## CoCu2Al7 (P4/mnc), dilute W solute
r2SCAN results
remark: it replaces Cu
enthalpy of solution at saturation: 1.52 eV
change in volume on solute incorporation: 9.6 Å³ per solute atom

## CrB-type vanadium monoboride, dilute Si impurity
r2SCAN results
remark: it replaces B
enthalpy of solution at saturation: 1.60 eV
change in volume on solute incorporation: 8.2 Å³ per solute atom

## orthorhombic TiNiSi, dilute P impurity
r2SCAN results
remark: it replaces Si
enthalpy of solution at saturation: -0.10 eV
change in volume on solute incorporation: -2.1 Å³ per solute atom

## cubic perovskite SrNbO3 (Pm-3m, cubic), dilute Si impurity
r2SCAN results
remark: it replaces Nb
enthalpy of solution at saturation: 2.65 eV
change in volume on solute incorporation: -13.7 Å³ per solute atom

## MoRu3 (P-6m2), dilute Sn solute
r2SCAN results
remark: it replaces Ru
enthalpy of solution at saturation: 0.39 eV
change in volume on solute incorporation: 5.9 Å³ per solute atom

## ditungsten carbide (Pbcn, orthorhombic), dilute Sb impurity
r2SCAN results
remark: it replaces W
enthalpy of solution at saturation: 4.85 eV
change in volume on solute incorporation: 5.8 Å³ per solute atom

## C2 Ga1 Zr3 (P63/mmc, hexagonal), dilute Al impurity
r2SCAN results
remark: it replaces Ga
enthalpy of solution at saturation: 0.18 eV
change in volume on solute incorporation: 1.2 Å³ per solute atom

## Mn5Si3-type pentatitanium trisilicide, dilute Ga impurity
r2SCAN results
remark: it replaces Si
enthalpy of solution at saturation: 0.03 eV
change in volume on solute incorporation: 2.6 Å³ per solute atom

## alpha-dicobalt silicide, dilute V impurity
r2SCAN results
remark: it replaces Co
enthalpy of solution at saturation: 0.63 eV
change in volume on solute incorporation: 3.2 Å³ per solute atom

## yttrium disilicide (P6/mmm, hexagonal), dilute Ni impurity
r2SCAN results
remark: it replaces Si
enthalpy of solution at saturation: -0.72 eV
change in volume on solute incorporation: -7.8 Å³ per solute atom

## C8 Ta1 Ti7 (Fm-3m, cubic), dilute Cu impurity
r2SCAN results
remark: it replaces C
enthalpy of solution at saturation: 2.06 eV
change in volume on solute incorporation: 9.0 Å³ per solute atom

## Cu3Au-type TiPt3, dilute Pd impurity
r2SCAN results
remark: it replaces Ti
enthalpy of solution at saturation: -0.47 eV
change in volume on solute incorporation: -0.5 Å³ per solute atom

## YPd2Ge2 (I4/mmm), dilute Ru solute
r2SCAN results
remark: it replaces Pd
enthalpy of solution at saturation: 0.17 eV
change in volume on solute incorporation: -2.0 Å³ per solute atom

## Er2Ni2Al (Immm), dilute Te solute
r2SCAN results
remark: it replaces Al
enthalpy of solution at saturation: 1.09 eV
change in volume on solute incorporation: 6.6 Å³ per solute atom

## Co1 Ga3 (P42/mnm, tetragonal), dilute Cu impurity
r2SCAN results
remark: it replaces Ga
enthalpy of solution at saturation: 0.21 eV
change in volume on solute incorporation: -2.2 Å³ per solute atom

## Co1 Mn2 Sn1 (Imm2, orthorhombic), dilute Si impurity
r2SCAN results
remark: it replaces Sn
enthalpy of solution at saturation: 0.38 eV
change in volume on solute incorporation: -10.5 Å³ per solute atom